Calculated properties

* gaseous (1,3-cyclohexadiene)(methylcyclopentadienyl)iridium (Ir(MeCp)(chd)), Ir atom (bonded to 9 C), isolated molecule: PBEsol ΔSCF on r²SCAN+rVV10 geometries (remark: its lab check passed, but lacked some of these elements; less sure for a transition metal in a compound) core-level Ir 4f7/2 binding-energy shift (relative to Ir bonded to 6 O in gaseous Ir(acac)3) -0.55 eV